Computed values

When NbS3-I is calculated with r2SCAN+rVV10, the modulus of rigidity (G) is 28 GPa and the Young's modulus is 70 GPa.